Simulation summary

[DFT-r2SCAN] Au1 Cu3 Sn4(0 1 0) surface [C2/m], 10.5 Å film: work function Φ = 4.4 eV
[WC] Ag1 Al5(1 0 0) surface [C2/m], 7.0 Å film: work function Φ = 3.9 eV
[DFT-PBE] dinickel germanide (Ni2Ge) [Pnma], (0 0 1) facet, 10.9 Å film: work function Φ = 4.5 eV
[PW91] Ni3 Sb2 Sn2(1 1 0) surface [C2/m], 11.4 Å film: work function Φ = 4.3 eV
[DFT-PBE] Pd1 Pt1 Si2(0 1 0) surface [Pmc21], 6.1 Å film: work function Φ = 4.9 eV
[DFT-PBEsol] Ag3 Mg1(1 0 0) surface [I4/mmm], 4.1 Å film: work function Φ = 4.2 eV
[DFT-PBE] Al1 Sc2(11-20) surface [P63/mmc], 9.8 Å film: work function Φ = 3.7 eV
[DFT-PBEsol] Pt3Zn, (111) film, about 9 Å thick, with Al for the outermost Zn: work function Φ = 5.3 eV